First-principles data

According to HLE17, a (0001) film of Pt2Au (about 14 Å thick ({111} on the underlying cubic axes), with Pd for the outermost Pt) has a work function of 5.82 eV.

According to HISS+SOC, a (110)-oriented cubic VMo surface (Pm-3m) (6.4 Å film) has a work function of 4.87 eV.

At the PBEsol level, a (11-20)-oriented trigonal Cu3Al surface (P3m1) (5.3 Å film) shows a work function of 4.32 eV.

At the HSE06 level, a (001)-oriented orthorhombic Pd8AuSn2 surface (Immm) (17.9 Å film) shows a work function of 4.78 eV.

According to HSE06, a (010)-oriented orthorhombic manganese tetraboride surface (Pnnm) (8.0 Å film) (remark: doubtful) has a work function of 5.75 eV.

According to HSE12s, a two-dimensional structure of monoclinic V2Sn2S3Se5 (Cm) (1 layer) (remark: doubtful: this k-mesh is coarse for a metal) has a work function of 6.41 eV.

At the r2SCAN level, a (110)-oriented tetragonal ZrTiPdIn surface (P4mm) (8.5 Å film) shows a work function of 4.01 eV.

According to LDA, a (10-11)-oriented rhombohedral Pt7Ag6 surface (R-3m) (9.0 Å film) has a work function of 4.81 eV.